Compound	Space group	Functional	Remark	Calculated offset of the absorption onset above the band gap [eV]	Energy at which direct absorption first reaches 10 per micrometre [eV]	Direct absorption coefficient at 589 nm [per μm]	Ideal solar cell efficiency η (thickness L = 0.5 μm, direct absorption) [%]
Rb₃Sm₂TbTe₆	C2/m, no. 12	r2SCAN+rVV10 shifted to the HSE06 gap	4f levels left out	0.85	2.86	0.00	5.1